Simulation summary

BLYP run on PbCdTe₂ (11-20) surface in R-3m, No. 166, 9.0 Å thick finished: electron affinity = 3.9 eV
WC run on TiO₂ (titanium dioxide) in Imma, No. 74, nitrogen dopant on an oxygen site (N_{O}) (site 1 of 2), doped with 12.5% nitrogen and biaxially strained by +3% in the (100) plane finished: net spin moment of the cell = 1 μB, largest spin moment on one atom = 0.481 μB
DFT-PBEsol run on ScGeSbTe₄, neutral tellurium-on-antimony antisite defect (Te_{Sb}) in a sheet, vs. pure elements, 28 atoms/cell (remark: doubtful) finished: formation energy = -0.4 eV
vdW-DF run on Ge₂BiSbS₅ in R3m, No. 160, neutral lithium interstitial (Liᵢ), vs. pure elements, 36 atoms/cell (remark: doubtful: it includes the strain energy of another functional's geometry) finished: formation energy = -1.5 eV
GFN1-xTB (tight binding) run on TiMoSe₄ in P-6m2, No. 187, iodine dopant on a selenium site (I_{Se}) (next to 3 Mo), 1/16 substitution (remark: doubtful: it relaxed to a cell whose proportions differ from the given one's by over 8%) finished: density of states within about 0.4 eV of the Fermi level = 0.437 states/eV per atom
PW91 run on In₂PSb in R3m, No. 160 finished: elastic constant C44 = 20.53 GPa, Poisson's ratio (Hill average) = 0.285, Vickers hardness (empirical estimate) = 3.417 GPa, longitudinal speed of sound in a polycrystal = 3.879 km/s, transverse speed of sound in a polycrystal = 2.126 km/s, elastic Debye temperature = 223.0 K
PBEsol+D3 run on InGa₃Al₂P₆ in P1, No. 1, neutral phosphorus self-interstitial (Pᵢ), vs. pure elements, 24 atoms/cell (remark: doubtful: it includes the strain energy of another functional's geometry) finished: formation energy = 2.8 eV
DFT-r2SCAN run on PbGe₁₁ in P3m1, No. 156, neutral missing germanium atom (V_{Ge}) (site 3 of 11), 48-atom supercell, Ge-rich conditions finished: formation energy = 0.2 eV
DFT-PBE run on NbMoN2 in P3m1, (11-20) surface, 4.4 Å film finished: work function = 3.8 eV
DFT-PBEsol run on WRh3 in P63/mmc, (0001) surface, 10.8 Å film finished: surface energy = 2.8 J/m²
DFT-PBEsol run on AuCuSn2 in P-3m1, (10-10) surface, 7.5 Å film finished: work function = 4.2 eV
PBE+D3(BJ) run on VSnSe₄ in P2/m, No. 10 finished: mean spacing of the layers = 5.673 Å
DFT-PBE run on MgZn₂O₃ in Pmm2, No. 25, sulfur dopant on an oxygen site (S_{O}) (site 4 of 4), 1/24 substitution finished: lattice constant a = 3.302 Å, lattice constant b = 9.890 Å, lattice constant c = 4.614 Å, mean distance from the doped site to its 4 nearest neighbours = 2.311 Å, change in volume per atom = 2.362 %
HSE06@PBE run on CaF₂ (calcium fluoride), (111) film, roughly 13 Å in thickness, outermost F sites occupied by Cl finished: calculated smallest direct gap = 6.815 eV
DFT-PBEsol run on CoPd in Pmmm, (110) surface, 8.5 Å film finished: calculated band gap = 0.0 eV; vs observed: bulk Pd0.5Co0.5 (alloy): band gap 0 eV (metallic, no gap)
SCAN run on HfVTe₄ in P2/m, No. 10, bismuth dopant on a vanadium site (Bi_{V}), 1/4 substitution finished: density of states within about 0.4 eV of the Fermi level = 0.455 states/eV per atom, spin polarisation near the Fermi level = 45.84 %, net spin moment of the cell = 3.458 μB, largest spin moment on one atom = 1.798 μB